Simulation summary

ScHfGe4 (space group Amm2), (010) surface, 3.8 Å film by GGA-PBEsol (remark: doubtful) → electron work function 4.47 eV